First-principles data

1. PtSn2S4Se2 [C2/m, No. 12]: r2SCAN+D3(BJ) theoretical band gap 0.8 eV
2. Ga3AsBi2 [Imm2, No. 44]: PBE+D4 theoretical band gap 0.0 eV
3. K (potassium metal), (0001) surface slab, ~8 Å thick: PBE+D3(BJ) theoretical band gap 0.0 eV
4. RhCo [R-3m], (11-20) surface, 5.3 Å film: GGA-PBE theoretical band gap 0.0 eV